Crystal	Case	Functional	Remark	Result
bare Ti(0001) substrate	ordered monolayer of the phosphonic acid C10H6F17O3P (R-PO(OH)2 → RPO3H* + ½ H2, R = 1H,1H,2H,2H-perfluorodecyl)	optB88-vdW on rev-vdW-DF2 geometries	not checked against measurements; r2SCAN+rVV10's magnetism here may be an artefact; a small difference, which magnifies errors; at one density or more, a packing with broken molecules is lower, so the layer may not last; at one density or more, without spin, though the layer may be magnetic; at one density or more, a packing that reacted further is lower, so the layer may not last	incremental reaction energy per added molecule (2.69 → 3.37 nm⁻², negative if exothermic) -4.9 eV
bare Pt(111) substrate	ordered monolayer of C6H6O (R-OH → RO* + ½ H2, R = phenyl)	rev-vdW-DF2	not checked against measurements; a small difference, which magnifies errors	incremental reaction energy per added molecule (3.75 → 4.28 nm⁻², negative if exothermic) 1.5 eV; incremental reaction energy per added molecule (4.28 → 5.00 nm⁻², negative if exothermic) 0.4 eV
clean TiO₂ anatase (101)	ordered monolayer of the thiol C6HF5S (R-SH → RS* + H*, R = pentafluorophenyl, H* on a surface anion)	rev-vdW-DF2	not checked against measurements; a small difference, which magnifies errors	incremental reaction energy per added molecule (2.07 → 2.58 nm⁻², negative if exothermic) -1.2 eV; incremental reaction energy per added molecule (2.58 → 3.45 nm⁻², negative if exothermic) -0.6 eV
pristine (1-102) face of the α polymorph of Al₂O₃	ordered monolayer of the alcohol C8H18O (R-OH → RO* + H*, R = octyl, H* on a surface anion)	BEEF-vdW on rev-vdW-DF2 geometries	not checked against measurements; a small difference, which magnifies errors	incremental reaction energy per added molecule (2.74 → 4.11 nm⁻², negative if exothermic) -1.9 eV
bare Re(0001)	ordered monolayer of the carboxylic acid C11H5F17O2 (R-COOH → RCOO* + ½ H2, R = 1H,1H,2H,2H-perfluorodecyl)	r2SCAN+rVV10 on rev-vdW-DF2 geometries	not checked against measurements; a small difference, which magnifies errors	incremental reaction energy per added molecule (2.54 → 3.05 nm⁻², negative if exothermic) -3.0 eV; incremental reaction energy per added molecule (3.05 → 3.81 nm⁻², negative if exothermic) -2.6 eV
bare Rh(111) substrate	ordered monolayer of the phosphonic acid C4H11O3P (R-PO(OH)2 → RPO3H* + ½ H2, R = butyl)	optB88-vdW on rev-vdW-DF2 geometries	not checked against measurements; a small difference, which magnifies errors	incremental reaction energy per added molecule (3.22 → 4.02 nm⁻², negative if exothermic) -2.0 eV; incremental reaction energy per added molecule (4.02 → 4.60 nm⁻², negative if exothermic) -1.9 eV
bare rutile SnO₂(110)	ordered monolayer of the phosphonic acid C6H6F9O3P (R-PO(OH)2 → RPO3H* + H*, R = 1H,1H,2H,2H-perfluorohexyl, H* on a surface anion)	r2SCAN+rVV10 on rev-vdW-DF2 geometries	not checked against measurements; sensitive to the slab's thickness; a small difference, which magnifies errors; at one density or more, protons moved, so the layer isn't quite the equation's product	incremental reaction energy per added molecule (1.86 → 2.33 nm⁻², negative if exothermic) -4.2 eV
bare Al(111) substrate	ordered monolayer of the alcohol C4H10O (R-OH → RO* + ½ H2, R = butyl)	r2SCAN+rVV10 on rev-vdW-DF2 geometries	not checked against measurements; a thicker slab binds a little more weakly; a small difference, which magnifies errors	incremental reaction energy per added molecule (3.63 → 4.15 nm⁻², negative if exothermic) -0.8 eV; incremental reaction energy per added molecule (4.15 → 4.84 nm⁻², negative if exothermic) -0.6 eV